DFT results

When tetragonal cesium potassium tantalum telluride CsK<sub>2</sub>TaTe<sub>4</sub> [I-42m, No. 121] is calculated with r2SCAN+rVV10, the Te 5s PDOS per atom integrated over occupied states is 1.8, the centroid of the occupied Te 5s PDOS (E<sub>VBM</sub> = 0) is -10.03 eV, the Te 5p PDOS per atom integrated over occupied states is 4.8 and the centroid of the occupied Te 5p PDOS (E<sub>VBM</sub> = 0) is -1.45 eV.